{"compound": "chromium osmium oxide (CrOsO₄)", "space_group": "Cmmm", "method": "r²SCAN+U", "ρ [g/cm3]": 8.22}
{"compound": "cesium lithium titanium oxide (Cs₂Li₂TiO₄)", "space_group": "P1̄", "method": "r2SCAN", "ρ [g/cm3]": 4.24, "E_hull (compound itself excluded from the hull) [meV atom⁻¹]": -14, "cohesive energy (E_coh) [eV per atom]": 4.71}